DFT results

Crystal & Space group & Case & Functional & Remark & Result \\
\hline
TlSe-type InTlTe$_2$ & - & - & PET-MAD-S 1.6 (machine-learned potential) & - & E$_f$ -0.20 eV atom⁻¹ \\
Na$_3$LiCl$_3$I & R3m & (0001) plane strained biaxially by +2% & GGA-PBEsol & - & length of lattice vector a 4.100 Å; length of lattice vector c 38.99 Å; mass per unit volume 2.713 g/cm3; nearest-neighbor distance averaged over all atoms 2.829 Å; minimum first-shell coordination distance d$_{min}$ of I 3.111 Å; distance from iodine to the furthest atom in its first coordination sphere 3.111 Å \\
Pb2FeH6 & Fm-3m & - & GGA-PBE & - & length of lattice vector a 7.406 Å; mass per unit volume 7.788 g/cm3; nearest-neighbor distance averaged over all atoms 1.839 Å \\
LiBiHf2O6 & Fm-3m & - & r²SCAN & - & E$_f$ -2.73 eV atom⁻¹ \\
V$_2$O$_5$ & Cmmm & using the Ta$_2$O$_5$ cell parameters & GGA-PBEsol & - & density of electronic states g(E) within roughly 0.2 eV on either side of the Fermi level 0.321 states/eV per atom \\
VHf & Pm-3m & - & CHGNet 0.3.0 (machine-learned potential) & not the ground state & speed of sound (longitudinal, polycrystalline) 4.196 km/s; isotropic aggregate V$_S$ 1.344 km/s; Debye temperature from elastic constants 174.3 K \\
CaZrSb$_2$ & R-3m & - & MACE-MPA-0 (machine-learned potential) & - & volume per atom 28.3 A^3/atom \\
Ti$_3$Co$_3$Ge$_2$Si & P-6 & - & LDA & - & density of electronic states g(E) within roughly 0.2 eV on either side of the Fermi level 0.781 states/eV per atom \\